First-principles data

FeCd<sub>2</sub>SeTe<sub>2</sub> (space group No. 12), on the lattice of FeGe2SeTe2; HSE06 hybrid DFT; computed E<sub>g</sub>: 0.00 eV